AcZnPO (P4/nmm) was studied in DFT-HSE06, where its lattice parameter along the a axis equals 4.119 Å, its c-axis lattice parameter equals 9.185 Å, its density ρ equals 7.234 g/cm3, its avg. NN distance rNN equals 2.473 Å and its shortest interatomic distance equals 2.441 Å.
HgZn4S4Se (Imm2) was studied in PBEsol+D3(BJ), where its calculated minimum vertical band gap equals 1.199 eV.